First-principles data

## Sr2NbN3 (Cmc21)
r2SCAN shifted to the HSE06 gap results
direct optical absorption onset E_onset at 1 μm⁻¹: 3.67 eV
calculated blueshift of the absorption onset from the bandgap: 0.26 eV
direct optical absorption onset E_onset at 10 μm⁻¹: 4.05 eV
α_direct at λ = 589 nm: 0.00 per μm
η_max of an ideal 0.5 μm thick solar cell (direct transitions only): 0.7 %

## C6H12Cl6N8O2P6 (P-1)
r2SCAN+rVV10 results
formation enthalpy: -0.50 eV per atom

## Cs9Fe2O8 (C2/c)
HSE06 hybrid DFT results
max abs(m) in Fe atomic spheres: 3.52 μ_B
max abs(m) in O atomic spheres: 0.13 μ_B

## Co2NiIr (I-4m2)
r2SCAN meta-GGA results
number of electrons in occupied 3d states per Co atom: 7.7
Co 3d-band center vs. EF (occupied states): -2.89 eV
number of electrons in occupied 3d states per Ni atom: 8.8
Ni 3d-band center vs. EF (occupied states): -2.17 eV
number of electrons in occupied 5d states per Ir atom: 8.1
Ir 5d-band center vs. EF (occupied states): -3.54 eV